Within transition-state theory on HSE06-D3(BJ)//r2SCAN+rVV10, the reaction OH* + MeSO3H → O3SMe* + H2O (MeSO3H = methanesulfonic acid) on non-crystalline SiO2 with 4.1 surface OH groups per square nanometer (1.45 nm² slab cell, gas phase at 10 Pa) (remark: not checked against measurements; one patch of a glass that a learned potential made; the slab has a lower form) is found to have an Arrhenius desorption energy E_des of the gaseous product, T = 250 °C of 0.26 eV and a decadic logarithm of the rate constant for release of the gaseous product from the surface in s⁻¹ at 250 °C of 12.5. Within transition-state theory on ωB97M-V//r2SCAN+rVV10, the reaction OH* + AcOH → OAc* + H2O (AcOH = acetic acid) on non-crystalline HfO2 with 6.7 surface OH groups per square nanometer (1.19 nm² slab cell, gas phase at 10 Pa) (remark: not checked against measurements; one patch of a glass that a learned potential made; with estimated vibrations) is found to have an Arrhenius desorption energy E_des of the gaseous product, T = 250 °C of 0.37 eV and a decadic logarithm of the rate constant for release of the gaseous product from the surface in s⁻¹ at 250 °C of 12.4. Within transition-state theory on HSE06-D3(BJ)//r2SCAN+rVV10, the reaction Cl* + aniline → NHPh* + HCl on Cl- and NH-capped β-Si3N4(0001) (6.0 and 6.0 sites/nm², respectively) (1.50 nm² slab cell, gas phase at 10 Pa) (remark: not checked against measurements) is found to have an Arrhenius desorption energy E_des of the gaseous product, T = 250 °C of 0.24 eV and a decadic logarithm of the rate constant for release of the gaseous product from the surface in s⁻¹ at 250 °C of 12.0. The reaction OH* + Hthd → thd* + H2O (Hthd = 2,2,6,6-tetramethyl-3,5-heptanedione (enol)) on non-crystalline Al2O3 with 7.2 surface OH groups per square nanometer (2.22 nm² slab cell, gas phase at 10 Pa) was studied in transition-state theory on ωB97M-V//r2SCAN+rVV10 (remark: not checked against measurements; one patch of a glass that a learned potential made; the slab has a lower form), where its Arrhenius desorption energy E_des of the gaseous product, T = 250 °C equals 0.69 eV and its decadic logarithm of the rate constant for release of the gaseous product from the surface in s⁻¹ at 250 °C equals 10.2.